Calculated properties

## Al2ScPd3 [P4/mmm]
DFT-PBEsol results
remark: without LO-TO splitting
ω$_{max}$(Γ): 301 cm⁻¹